Relaxed structures from a DFT study of the gas-phase protolysis Pt(CH3O)F5 + CH3OH → Pt(CH3O)2F4 + HF

They can include metastable forms and fragments. Learned potentials proposed many of the starting structures.

The products' complex (2 C, 5 F, 7 H, 2 O and 1 Pt atoms, triplet), relaxed in ωB97X-D3(BJ):
17
pbc="F F F"
Pt -0.433 0.162 -0.394
C 1.335 0.728 -2.55
H 2.336 1.052 -2.863
H 1.077 -0.295 -2.899
H 0.521 1.37 -2.945
O 1.254 0.736 -1.162
F -1.356 1.1 -1.749
F -2.051 -0.414 0.401
F -0.494 1.757 0.713
F -0.394 -1.391 -1.504
F -0.809 1.139 3.128
C -0.059 -1.559 1.946
H -0.473 -0.803 2.668
H 0.672 -2.205 2.451
H -0.94 -2.075 1.529
O 0.587 -0.8 0.99
H -0.773 1.498 2.241

The reactants' complex (2 C, 5 F, 7 H, 2 O and 1 Pt atoms, triplet), relaxed in ωB97X-D3(BJ):
17
pbc="F F F"
Pt -0.087 0.568 -0.338
C 1.523 1.297 -2.543
H 1.654 2.265 -2.016
H 2.384 1.034 -3.171
H 0.583 1.398 -3.119
O 1.346 0.309 -1.572
F -0.65 -1.271 -0.544
F 1.092 -0.067 1.184
F -1.463 0.785 0.964
F -1.21 1.132 -1.736
F 0.485 2.373 -0.087
C -1.293 -1.848 2.26
H -1.326 -2.11 1.168
H -1.768 -2.578 2.927
H -1.822 -0.864 2.177
O 0.004 -1.613 2.587
H 0.548 -0.809 1.858

An intermediate (2 C, 5 F, 7 H, 2 O and 1 Pt atoms, triplet), relaxed in ωB97X-D3(BJ):
17
pbc="F F F"
Pt -1.302 -0.585 -0.495
C 0.529 -1.006 1.667
H -0.342 -0.661 2.248
H 1.177 -0.09 1.469
H 1.149 -1.772 2.155
O 0.185 -1.433 0.409
F -2.824 0.02 -1.525
F -2.459 -1.139 0.929
F -0.148 -0.058 -1.941
F -0.903 0.992 0.433
F -2.027 -2.162 -1.692
C 1.942 1.929 -0.356
H 2.724 2.55 -0.828
H 1.1 2.533 0.036
H 1.454 1.283 -1.127
O 2.429 1.084 0.603
H -2.683 -1.483 -1.985
